Computed values

Si(nPr)Cl3 adsorbed on bare Cu(111), non-dissociative adsorption, θ = 1.14 nm⁻²; r2SCAN+rVV10 (remark: at best metastable, as a reacted form is lower in r2SCAN+rVV10); deformation energy of the substrate: 0.01 eV; distortion energy of the adsorbate, E_dist,ads: 0.02 eV; interaction energy between the distorted adsorbate and distorted surface: -0.75 eV; non-local dispersion part of the adsorption energy: -0.55 eV
HF adsorbed on α-quartz SiO2(10-10) with 7.6 vicinal silanols per nm², non-dissociative adsorption, θ = 0.76 nm⁻²; r2SCAN+rVV10; deformation energy of the substrate: 0.19 eV; distortion energy of the adsorbate, E_dist,ads: 0.08 eV; interaction energy between the distorted adsorbate and distorted surface: -0.93 eV; non-local dispersion part of the adsorption energy: -0.07 eV; ΔZPE of adsorption: 0.08 eV; maximum adsorbate vibrational wavenumber (harmonic approximation): 3003 cm-1
Al(NMe2)3 adsorbed on bare Si(100), with buckled dimers (p(2×2)), coverage 0.85 per nm², intact; r2SCAN+rVV10; deformation energy of the substrate: 0.88 eV; distortion energy of the adsorbate, E_dist,ads: 3.11 eV; interaction energy between the distorted adsorbate and distorted surface: -7.91 eV; non-local dispersion part of the adsorption energy: -0.64 eV
atomic N adsorbed on fluorinated anatase TiO2(101), with 5.2 terminal F and 5.2 bridging F per nm², coverage 0.86 per nm²; r2SCAN+rVV10 (remark: a bond of the surface opens); deformation energy of the substrate: 3.82 eV; interaction energy between the distorted adsorbate and distorted surface: -4.85 eV; non-local dispersion part of the adsorption energy: -0.13 eV; ΔZPE of adsorption: 0.11 eV; maximum adsorbate vibrational wavenumber (harmonic approximation): 1331 cm-1
MeSH adsorbed on TiN(111), with a full layer of O in the places of the next N, and H on one O in three, non-dissociative adsorption, θ = 1.08 nm⁻²; r2SCAN+rVV10 (remark: an idealized termination); deformation energy of the substrate: 0.04 eV; distortion energy of the adsorbate, E_dist,ads: 0.01 eV; interaction energy between the distorted adsorbate and distorted surface: -0.63 eV; non-local dispersion part of the adsorption energy: -0.20 eV; ΔZPE of adsorption: 0.04 eV; maximum adsorbate vibrational wavenumber (harmonic approximation): 3137 cm-1
Si(nPr)Cl3 adsorbed on Co(0001), with a full layer of H in fcc hollows, coverage 1.19 per nm², intact; r2SCAN+rVV10; deformation energy of the substrate: 0.00 eV; distortion energy of the adsorbate, E_dist,ads: 0.02 eV; interaction energy between the distorted adsorbate and distorted surface: -0.59 eV; non-local dispersion part of the adsorption energy: -0.49 eV
TaF₅/α-Al₂O₃(0001) adsorption system, bare surface, non-dissociative adsorption, θ = 0.73 nm⁻²; r2SCAN+rVV10; deformation energy of the substrate: 2.66 eV; distortion energy of the adsorbate, E_dist,ads: 5.51 eV; interaction energy between the distorted adsorbate and distorted surface: -12.79 eV; non-local dispersion part of the adsorption energy: -0.47 eV; ΔZPE of adsorption: 0.07 eV; maximum adsorbate vibrational wavenumber (harmonic approximation): 692 cm-1
SF₆ on the bare titanium (0001) surface, non-dissociative adsorption, θ = 0.84 nm⁻²; r2SCAN+rVV10 (remark: the slab's magnetism is unchecked; the slab's magnetism is probably much exaggerated; at best metastable, as a reacted form is lower in r2SCAN+rVV10); deformation energy of the substrate: 0.00 eV; distortion energy of the adsorbate, E_dist,ads: 0.00 eV; interaction energy between the distorted adsorbate and distorted surface: -0.21 eV; non-local dispersion part of the adsorption energy: -0.18 eV
RuO₄-adsorbed hydroxylated m-HfO₂ (1̄11) surface, 2.3 bridging and 2.3 terminal OH groups/nm², non-dissociative adsorption, θ = 0.76 nm⁻²; r2SCAN+rVV10; deformation energy of the substrate: 1.01 eV; distortion energy of the adsorbate, E_dist,ads: 1.99 eV; interaction energy between the distorted adsorbate and distorted surface: -4.52 eV; non-local dispersion part of the adsorption energy: -0.46 eV; ΔZPE of adsorption: 0.05 eV; maximum adsorbate vibrational wavenumber (harmonic approximation): 948 cm-1
adsorbed CO₂ on the Si₀.₅Ge₀.₅(100)-2×1 surface with singly Cl-terminated dimers (one Cl per dimer atom), non-dissociative adsorption, θ = 0.82 nm⁻²; r2SCAN+rVV10 (remark: one random arrangement of the alloy); deformation energy of the substrate: 0.00 eV; distortion energy of the adsorbate, E_dist,ads: 0.00 eV; interaction energy between the distorted adsorbate and distorted surface: -0.15 eV; non-local dispersion part of the adsorption energy: -0.09 eV; ΔZPE of adsorption: 0.01 eV; maximum adsorbate vibrational wavenumber (harmonic approximation): 2407 cm-1
adsorbed HfCl₄ on an unsupported MoSe₂ monolayer, non-dissociative adsorption, θ = 0.66 nm⁻²; r2SCAN+rVV10; deformation energy of the substrate: 0.00 eV; distortion energy of the adsorbate, E_dist,ads: 0.01 eV; interaction energy between the distorted adsorbate and distorted surface: -0.46 eV; non-local dispersion part of the adsorption energy: -0.34 eV; ΔZPE of adsorption: 0.01 eV; maximum adsorbate vibrational wavenumber (harmonic approximation): 396 cm-1
HBr adsorbed on fluorinated bixbyite Y2O3(111), with 3.1 bridging F per nm², coverage 0.52 per nm², intact; r2SCAN+rVV10 (remark: at best metastable, as a reacted form is lower in r2SCAN+rVV10); deformation energy of the substrate: 0.02 eV; distortion energy of the adsorbate, E_dist,ads: 0.00 eV; interaction energy between the distorted adsorbate and distorted surface: -0.48 eV; non-local dispersion part of the adsorption energy: -0.16 eV; ΔZPE of adsorption: 0.03 eV; maximum adsorbate vibrational wavenumber (harmonic approximation): 2564 cm-1